1. tetragonal WNi4Pt4 (I4/mmm, tetragonal): r²SCAN plasma frequency 4.43 eV, v_F,rms 3.20 ×10⁵ m/s, figure of merit ρ_0λ 9.55 ×10⁻¹⁶ Ω m², smallest intraband plasma frequency 3.98 eV, ħω_p (max) 4.64 eV, ρλ product along the best axis 8.81 ×10⁻¹⁶ Ω m²
2. hexagonal Sc2MoFe3 (P6_3/mmc, hexagonal): r²SCAN plasma frequency 2.63 eV, v_F,rms 2.18 ×10⁵ m/s, figure of merit ρ_0λ 17.1 ×10⁻¹⁶ Ω m², smallest intraband plasma frequency 2.11 eV, ħω_p (max) 2.85 eV, ρλ product along the best axis 15.1 ×10⁻¹⁶ Ω m²
3. tetragonal VCuZn6 (P4/mmm, tetragonal): r²SCAN plasma frequency 3.48 eV, v_F,rms 3.93 ×10⁵ m/s, figure of merit ρ_0λ 17.5 ×10⁻¹⁶ Ω m², smallest intraband plasma frequency 3.39 eV, ħω_p (max) 3.53 eV, ρλ product along the best axis 16.5 ×10⁻¹⁶ Ω m²
4. rhombohedral NdFe12B6 (R-3m, rhombohedral): r²SCAN plasma frequency 3.04 eV, v_F,rms 2.49 ×10⁵ m/s, figure of merit ρ_0λ 16.1 ×10⁻¹⁶ Ω m², smallest intraband plasma frequency 2.97 eV, ħω_p (max) 3.20 eV, ρλ product along the best axis 13.1 ×10⁻¹⁶ Ω m²